{"formula": "Hf₄Ni₄TlInSb₂", "sg": "I4̄, No. 82", "case": "keeping the Hf₄Pt₄TlInSb₂ lattice", "xc": "r²SCAN", "hole effective mass (harmonic mean over directions) [m_e]": 0.486}
{"formula": "ordered In₀.₆Ga₀.₄As", "sg": "C2, No. 5", "xc": "HSE", "calculated direct gap E_g,dir [eV]": 0.689}
{"formula": "Cd₄HgS₃Te₂", "sg": "Cm, No. 8", "xc": "Stillinger-Weber (force field)", "bulk modulus B_0 [GPa]": 52}
{"formula": "KIBr₂", "sg": "P6₃/mmc, No. 194", "xc": "GGA-PBEsol", "a-axis length [Å]": 5.276, "cell parameter along the c axis [Å]": 15.97, "volumetric mass density [g/cm^3]": 2.810, "mean nearest-neighbour distance [Å]": 2.857}
{"formula": "V₂PdNi₃", "sg": "P4/mmm, No. 123", "xc": "GGA-PBEsol", "elastic stiffness constant C33 [GPa]": 319.6, "elastic stiffness constant C44 [GPa]": 121.7, "Voigt-Reuss-Hill Poisson ratio ν_VRH": 0.342, "longitudinal wave speed c_L in a polycrystal [km s⁻¹]": 6.049, "transverse sound velocity v_t of the polycrystalline aggregate [km s⁻¹]": 2.962, "Debye temperature Θ_D from the average sound velocity [K]": 434.7}
{"formula": "AgLiWO₄", "sg": "I4̄, No. 82", "case": "keeping the NaLiWO₄ lattice", "xc": "TASK", "calculated electronic band gap [eV]": 4.14}
{"formula": "C₂H₇N₃O₂", "sg": "P1̄, No. 2", "case": "biaxially strained by +2.4% in the (010) plane, cell otherwise fixed", "xc": "HSE06+D3", "remark": "doubtful", "hole effective mass (harmonic mean over directions) [m_e]": 3.970}
{"formula": "C₁₂H₁₂Cl₄CuN₂", "sg": "P1̄, No. 2", "xc": "N12", "magnetic moment [μB per atom]": 0.03}
{"formula": "InAl4N5", "sg": "Imm2", "xc": "r²SCAN", "transverse sound velocity v_t of the polycrystalline aggregate [km s⁻¹]": 5.115, "Debye temperature Θ_D from the average sound velocity [K]": 754.2}
{"formula": "SrScAg2Ga2", "sg": "P-3m1", "case": "+1.5% uniaxial strain along [0001]", "xc": "r²SCAN", "a-axis length [Å]": 4.536, "cell parameter along the c axis [Å]": 7.548, "volumetric mass density [g/cm^3]": 6.022, "mean nearest-neighbour distance [Å]": 2.828, "minimum first-shell coordination distance d_min of Sr [Å]": 3.514, "maximum first-shell Sr–neighbour separation r_max [Å]": 3.774}
{"formula": "SnGe₂SiTe₈", "sg": "P4̄, No. 81", "xc": "GGA-PBEsol", "threshold energy for strong absorption (10 per micrometer) [eV]": 1.115, "optical reflectance for 589 nm light [%]": 38.28, "refractive index at 589 nm": 3.469, "589 nm extinction coefficient": 1.585, "refractive index at 193 nm": 1.453, "193 nm extinction coefficient": 1.944}
{"formula": "C₃H₅As₃O₈", "sg": "Cmc2₁, No. 36", "xc": "G0W0+BSE", "ground-state direct-exciton binding energy [eV]": 0.939, "lowest dipole-allowed exciton energy [eV]": 3.650, "RI at 589 nm (incl. excitons)": 1.804}
{"formula": "CoPd₅C₂", "sg": "C2, No. 5", "xc": "r²SCAN", "enthalpy of formation [eV per atom]": 0.20}
{"formula": "TiCr₅Ga₂", "sg": "P4̄m2, No. 115", "xc": "OFR2", "enthalpy of formation [eV per atom]": -0.05}
{"formula": "ScPb", "sg": "Pnma, No. 62", "xc": "r²SCAN+SOC", "enthalpy of formation [eV per atom]": -0.47}
{"formula": "WCo₄", "sg": "I4/m, No. 87", "xc": "r²SCAN", "magnetic moment [μB per atom]": 1.04}